At the r2SCAN meta-GGA level, an atomically thin sheet of beta-CdH<sub>2</sub>O<sub>2</sub> (1-layer slab) shows a valence band maximum below the vacuum level of 4.64 eV.
At the HSE06@PBE level, a (110)-oriented slab of SeZn (thickness: approx. 12 Å) shows a valence band maximum below the vacuum level of 6.34 eV.